When ordered PbGe₀.₅Sn₀.₅ (space group Pmm2) is calculated with mBEEF, the density of electronic states g(E) within roughly 0.2 eV on either side of the Fermi level is 0.239 states/eV per atom.
We ran v2-sregTM on ordered Ga₀.₂₅In₀.₇₅As (space group P3̄m1) (under +1.5% shear between [11̄00] and [0001]) (remark: doubtful) and found that its density of electronic states g(E) within roughly 0.2 eV on either side of the Fermi level is 0.382 states/eV per atom.